First-principles data

Fe6SnSi [P4/mmm], substitutional copper impurity at the iron site (8-fold site), 1 in 24 | SevenNet-0 (machine-learned potential) (remark: doubtful: it relaxed to a cell whose proportions differ from the given one's by over 8%) | energy of substitution 0.80 eV
BaCdOS, (11-20) film, about 8 Å thick (on the ordered crystal's own axes) | HSE06 | ionization energy 5.24 eV
Ga2AsSb [Pmn2_1], (100) facet, 6.2 Å film | PET-MAD-S 1.6+D3(BJ) (machine-learned potential) | E_surf 0.76 J/m2
Ni8SnAs2 [P-1], (001) facet, 18.0 Å film | r²SCAN | vacuum work function 4.84 eV
orthorhombic MnAl6, substitutional lithium impurity at the aluminum site (site 1 of 3), 1 in 24 | optB86b-vdW | mean density of states in a window of roughly ±0.4 eV centred on E_F 0.420 states/eV per atom
Ti2InN [P6_3/mmc], substitutional hafnium impurity at the indium site, 25% Hf | r²SCAN | mean density of states in a window of roughly ±0.4 eV centred on E_F 0.614 states/eV per atom
Y5RhAu4 [P4/mmm], neutral yttrium-on-gold antisite (8-fold site), 40-atom cell, from the pure elements | r²SCAN+SOC (remark: doubtful: it includes the strain energy of another functional's geometry) | energy of formation 3.08 eV
In3S [R-3m] | HSE06 | mean density of states in a window of roughly ±0.4 eV centred on E_F 0.307 states/eV per atom
Tl2GeF6 [Fm-3m], (110) facet, 12.0 Å film | HSE06 | ionization energy 8.60 eV
Sc4Ir2Pt [R-3m], neutral missing iridium atom, 28-atom cell | HSE06 | mean density of states in a window of roughly ±0.4 eV centred on E_F 0.419 states/eV per atom
Cs2CdNiF6 [Fm-3m], neutral missing fluorine atom, 30-atom cell, from the pure elements | PBEsol (remark: not the ground state) | energy of formation 4.34 eV
Ba2Mg3Zn [R-3m], substitutional indium impurity at the magnesium site, 1 in 12 | vdW-DF2 (remark: doubtful: it includes the strain energy of another functional's geometry) | energy of substitution -0.58 eV
Pd3AuSn2Sb6 [R-3], (0001) facet, 7.5 Å film | r²SCAN | mean NN distance 2.684 Å | film thickness measured between the outermost atomic centers 6.337 Å | shortest nearest-neighbor distance 2.633 Å
W3MoS5Te3 [Pm], substitutional chlorine impurity at the sulfur site (site 4 of 5), 1 in 10 | MACE-MPA-0+D3(BJ) (machine-learned potential) | energy of substitution 0.49 eV
antiperovskite Ti3AlC, substitutional oxygen impurity at the carbon site, 1 in 8 | r²SCAN+SOC | mean density of states in a window of roughly ±0.4 eV centred on E_F 0.738 states/eV per atom
PtCu3 [Pm-3m] | SOGGA11 | mean density of states in a window of roughly ±0.4 eV centred on E_F 0.532 states/eV per atom
Nb3W2Mo4 [P-3m1], (10-10) facet, 15.5 Å film | r²SCAN+SOC | vacuum work function 3.92 eV
covellite CuS, neutral missing copper atom (4-fold site), 36-atom cell, S-rich | r²SCAN | energy of formation 0.25 eV
ScAgZnAl [F-43m], substitutional gallium impurity at the aluminum site, 1 in 8 | r²SCAN | mean density of states in a window of roughly ±0.4 eV centred on E_F 0.301 states/eV per atom
Li2TeS3 [P2_1/c], (001) facet, 7.7 Å film | r²SCAN | E_vac − E_CBM 4.34 eV
MgLaCuGa [F-43m], neutral Ga-on-Mg antisite, 32-atom cell | optPBE-vdW | mean density of states in a window of roughly ±0.4 eV centred on E_F 0.455 states/eV per atom
SnGe4S2Se3 [R3m], neutral selenium-on-tin antisite, 40-atom cell, from the pure elements | PBEsol | energy of formation 1.78 eV
hexagonal Pm2O3, neutral oxygen self-interstitial, 30-atom cell | RS-DDH (remark: 4f levels left out) | calculated max. energy gap near E_F 5.643 eV | calculated energy gap between occupied and unoccupied states 5.643 eV
CrSnO2 [R-3m], neutral Sn vacancy, 28-atom cell, from the pure elements | HSE06 (remark: doubtful: it includes the strain energy of another functional's geometry) | energy of formation 0.00 eV